4-cation-layer brookite TiO2(111) slab in vacuum, indexed on a 9.2 × 5.4 × 5.1 Å cell, with 4 HF taken up on each face per 74 Å² cell / r²SCAN on r²SCAN+rVV10 geometries (remark: not checked against measurements; these methods wrongly put other TiO2 phases below rutile) / relative energy (bulk P42/mnm rutile plus free HF at 0 K taken as zero) -138.1 meV per cation / parent-crystal energy referenced to the bulk P42/mnm rutile phase -28.7 meV per cation